Computed values

We ran r2SCAN meta-GGA on P3 S2 Sb1 Y6 (space group C2/m, monoclinic) and found that its Fermi-level density of states is 0.28 per eV per atom.
We ran r2SCAN meta-GGA on Ge2 Ni1 Tm1 (space group Cmcm, orthorhombic) and found that its stiffness coefficient c11 is 152 GPa, its stiffness coefficient c12 is 86.7 GPa, its stiffness coefficient c13 is 76.7 GPa, its stiffness coefficient c22 is 174 GPa, its stiffness coefficient c23 is 121 GPa and its stiffness coefficient c33 is 146 GPa.
When C1 N1 Sn2 Zr4 (space group P3̄m1, trigonal) is calculated with r2SCAN meta-GGA, the reflectivity for light of wavelength 450 nm is 52 %, the reflectivity for light of wavelength 550 nm is 50 %, the reflectivity for light of wavelength 633 nm is 47 % and the reflectivity for light of wavelength 650 nm is 47 %.
When Bi1 La1 Rb2 Se4 (space group P2/m, monoclinic) is calculated with r2SCAN+rVV10, the splitting of the top two valence bands is 0.38 eV.